Task: estimate the DFT (PBE) result for M'-type yttrium orthotantalate(010) (16.6 Å thick film).
Answer: surface energy 0.58 J/m²

Task: estimate the DFT (PBE) result for L11 CoPt(11-20) (8.1 Å thick film).
Answer: surface energy 2.00 J/m²

Task: estimate the DFT (r2SCAN) result for HfPtGe2(100) (space group #31) (7.7 Å thick film) (remark: doubtful: it includes the strain energy of another functional's geometry).
Answer: surface energy 1.49 J/m²

Task: estimate the DFT (PBEsol) result for the (11-20) surface of PtCoO2 (space group R-3m) (7.0 Å film).
Answer: surface energy 1.88 J/m²

Task: estimate the DFT (r2SCAN) result for TiNbAlC(11-20) (space group #187) (7.7 Å thick film) (remark: doubtful: it includes the strain energy of another functional's geometry).
Answer: surface energy 2.67 J/m²

Task: estimate the DFT (PBE) result for the (110) surface of ZrPtGe (space group F-43m) (4.3 Å film) (remark: doubtful: it includes the strain energy of another functional's geometry).
Answer: surface energy 1.70 J/m²

Q: What does DFT (r2SCAN) give for zincblende cuprous bromide(110) (10.1 Å thick film)?
A: The surface energy is 0.09 J/m².

Task: estimate the RPBE result for ordered W0.5Mo0.5Si2(010) (space group #65) (15.6 Å thick film) (remark: doubtful: it includes the strain energy of another functional's geometry).
Answer: surface energy 2.33 J/m²

Q: What does PET-OMat-S (machine-learned potential) give for W5Mo2(110) (space group #12) (12.9 Å thick film)?
A: The surface energy is 3.34 J/m².

Q: What does DFT (PBEsol) give for AlB2P2As(010) (space group #44) (5.2 Å thick film)?
A: The surface energy is 1.19 J/m².

Q: What does DFT (PBE) give for rocksalt tin monoarsenide(001) (14.3 Å thick film) (remark: doubtful: it includes the strain energy of another functional's geometry)?
A: The surface energy is 0.35 J/m².

Q: What does MEAM (force field) give for CoNi(11-20) (space group #166) (3.7 Å thick film)?
A: The surface energy is 2.00 J/m².

Task: estimate the DFT (PBE) result for bismuth oxyselenide(101) (space group #139) (11.2 Å thick film).
Answer: surface energy 0.34 J/m²

Task: estimate the SCAN result for the (11-20) surface of Cd2HgS2Te (space group P3m1) (4.3 Å film) (remark: doubtful: it includes the strain energy of another functional's geometry).
Answer: surface energy 0.22 J/m²

Task: estimate the SevenNet-0 (machine-learned potential) result for the (11-20) surface of MnHgSSe (space group P3m1) (4.1 Å film).
Answer: surface energy 0.23 J/m²

Task: estimate the MACE-MPA-0 (machine-learned potential) result for γ-TiCu(001) (17.5 Å thick film).
Answer: surface energy 2.15 J/m²